r2SCAN+rVV10 gives Cu$_3$Sr$_4$Sb$_4$S$_{12}$ (space group P1) a density of 4.51 g/cm³, an energy above competing phases of 60 meV/atom, a cohesive energy of 4.01 eV/atom and a states at Fermi level of 0.30 per eV per atom.